We ran r2SCAN+rVV10 on a Pca2_1 HfO2 (010) slab in vacuum (2 cation layers) (polar axis c, with 2 × (O replaced by 2 F) on each face per 26 Å² cell) (remark: not checked against measurements; the film left that phase as it relaxed, and what it became depends on the search; the k-mesh can miss a band edge) and found that its ionisation energy (mean of both faces) is 7.83 eV, its electron affinity (mean of both faces) is 2.57 eV and its computed band gap (counting any surface states) is 5.26 eV. We ran HSE06 on r2SCAN+rVV10 geometries on a Pca2_1 ZrO2 (101) slab in vacuum (6 cation layers) (polar axis c, with 3 H2O taken up on each face and 1 × (H⁺ taken off on the positive face and H⁺ added on the negative face) per 37 Å² cell) (remark: not checked against measurements; sensitive to the arrangement of H; the k-mesh can miss a band edge) and found that its ionisation energy (polarization's positive face) is 7.57 eV, its ionisation energy (polarization's negative face) is 6.19 eV, its electron affinity (polarization's positive face) is 2.16 eV, its electron affinity (polarization's negative face) is 0.78 eV and its computed band gap (counting any surface states) is 5.41 eV. When a Pca2_1 Hf0.5Zr0.5O2 (001) slab in vacuum (6 cation layers) (polar axis c, Hf and Zr in alternate planes, with 1 HF taken up on each face per 26 Å² cell, faces named by its polarization as cut) is calculated with one-shot HSE06 on r2SCAN+rVV10 orbitals and geometries (remark: not checked against measurements; the film left that phase as it relaxed, and what it became depends on the search; sensitive to the arrangement of H; the k-mesh can miss a band edge), the ionisation energy (polarization's positive face) is 8.92 eV, the ionisation energy (polarization's negative face) is 8.93 eV, the electron affinity (polarization's positive face) is 3.39 eV, the electron affinity (polarization's negative face) is 3.39 eV and the computed band gap (counting any surface states) is 5.53 eV.